ZrTaMo$_{4}$ (space group Cmmm) by PET-OMat-S (machine-learned potential) -> wavenumber of the lowest-lying optical phonon at the Brillouin zone centre (negative if imaginary) 139.6 1/cm
Cu$_{4}$SnO$_{5}$ (space group I4/m) by MACE-MPA-0 (machine-learned potential) -> wavenumber of the lowest-lying optical phonon at the Brillouin zone centre (negative if imaginary) -151.5 1/cm
CaMnF6 (space group Fm-3m) by GGA-PBEsol -> wavenumber of the lowest-lying optical phonon at the Brillouin zone centre (negative if imaginary) -31.00 1/cm
AuCdAlTe$_{3}$ (space group Cm) by r2SCAN meta-GGA -> wavenumber of the lowest-lying optical phonon at the Brillouin zone centre (negative if imaginary) 21.48 1/cm
BaPbO$_{2}$ (space group P4/mmm) by GGA-PBEsol -> wavenumber of the lowest-lying optical phonon at the Brillouin zone centre (negative if imaginary) -245.2 1/cm
IrSF (space group P3m1) by DFT-LDA (remark: doubtful: it relaxed to a cell whose proportions differ from the given one's by over 8%) -> wavenumber of the lowest-lying optical phonon at the Brillouin zone centre (negative if imaginary) 252.6 1/cm
SnGeSeTe (space group R3m) by rVV10 -> wavenumber of the lowest-lying optical phonon at the Brillouin zone centre (negative if imaginary) 34.75 1/cm
Heusler MnNi2Sb (space group Fm-3m) by PET-OMat-S (machine-learned potential) -> wavenumber of the lowest-lying optical phonon at the Brillouin zone centre (negative if imaginary) 124.3 1/cm
Ni$_{2}$Si (space group Fm$\bar{3}$m), keeping the Pd$_{2}$Si lattice by GGA-PBEsol -> wavenumber of the lowest-lying optical phonon at the Brillouin zone centre (negative if imaginary) 142.2 1/cm
TaPd$_{8}$ (space group I4/mmm) by HSE06 hybrid DFT -> wavenumber of the lowest-lying optical phonon at the Brillouin zone centre (negative if imaginary) 91.13 1/cm
ScRh4In3 (space group Pmmm) by PET-OMat-S (machine-learned potential) -> wavenumber of the lowest-lying optical phonon at the Brillouin zone centre (negative if imaginary) 81.30 1/cm
V$_{5}$ReFe$_{4}$ (space group P4/mmm) by SevenNet-l3i5 (machine-learned potential) -> wavenumber of the lowest-lying optical phonon at the Brillouin zone centre (negative if imaginary) 46.84 1/cm